Computed values

Formula, Case, Functional, Remark, Result
reactant complex of the gas-phase ligand exchange YCp3 + AlCl3 → YCp2Cl + AlCpCl2, calculated as a singlet, r2SCAN-D4//ωB97X-D3(BJ), not checked against measurements, H − H(separated reactants) at 298 K -91.1 kJ/mol
Zn_Cu in Cu(100) (site depth 3.6 Å), -, r2SCAN+rVV10 on rescaled rev-vdW-DF2 geometries, the same calculation in rev-vdW-DF2 missed its lab check on pure metals, "energy to replace one copper atom with zinc using the elemental solids as reservoirs -0.26 eV; E_seg (vs. equivalent site 5.4 Å deep, negative when this site is preferred) 0.00 eV"
SiH₃CH₃(ads) → CH₃(ads) + SiH₃(ads) on the Si-terminated (110) surface of Mo₃Si at a N(CH₃)₂ precoverage of 3.7 nm⁻², in-plane cell area 1.35 nm², RPBE//rev-vdW-DF2, "the layer rearranges into a higher form than its reference, and a lower one may exist; the search may have missed a lower arrangement of the layer", "Ea from the adsorbed reactant 1.77 eV; reverse activation energy relative to the separately adsorbed products 0.35 eV; saddle-point energy with respect to the gaseous reactant 1.40 eV; ETS(covered) − ETS(clean), both relative to the gas phase 1.16 eV"
amorphous In-Ga-Zn oxide (In:Ga:Zn = 3:1:1), "In atom (bonded to 5 O at 2.08 to 2.16 Å), defect-free, quenched sample 8", LAK on r2SCAN geometries, "such values missed their lab check, which had only other elements; a learned potential made the glass", C_Q (e²qQ/h) of ¹¹⁵In 205 MHz
INT2 structure on the aqueous-phase pathway for Ge–O scission of Ge(OH)-OGeOH (a molecular model of GeO) by the OH⁻ anion, "3 further explicit waters, etchant at 1 mol/L, associative path; at this point: adduct", B3LYP-D4/C-PCM, -, internuclear distance of the scissile Ge–O bond to the leaving group 2.082 angstrom
OH-terminated α-cristobalite SiO₂(101) with 4.9 single Si-OH groups per nm², "band of the symmetric C-H stretch of CH3 bonded to N (2 modes per cell) at the reacting site after the step O-SiMe3* + Sn(NMe2)4 → O-Sn(NMe2)3* + SiMe3(NMe2) (earlier: SiMe3(NMe2) binds at O-H and loses NMe2 as HNMe2), in-plane cell area of 1.6 nm²", PBEsol, "not checked against measurements; the product may have lower forms; rough, from few k-points", "absolute IR intensity A per cell (E ∥ surface, both directions summed) 51 km/mol"
gaseous MoCl3(PMe3), name: trichloro(trimethylphosphine)molybdenum, binary-encounter-Bethe (BEB) theory on G0W0 levels//ωB97X-D3(BJ), not checked against measurements; a ground state's spin is unsure, electron-impact TICS at 50 eV 28.9 Å²; electron-impact TICS at 70 eV 29.9 Å²; electron-impact TICS at 100 eV 28.5 Å²; electron-impact TICS at 200 eV 22.0 Å²; electron-impact TICS at 500 eV 12.6 Å²; electron-impact TICS at 1000 eV 7.55 Å²
Pca2₁ HfO₂ with Sc on 9.38% and P on 9.38% of the cation sites, "stress-free, single Hf₂₆Sc₃P₃O₆₄ special quasirandom structure, collective polarization reversal through the Pbcm intermediate with oxygen crossing the cation planes", LDA, the same calculation in r2SCAN+rVV10 missed its lab check; real films switch at far lower fields, forward intrinsic coercive field (maximum-slope estimate from the switching path) 32.6 MV/cm; intrinsic Ec from the steepest slope of the path (backward) 43.8 MV/cm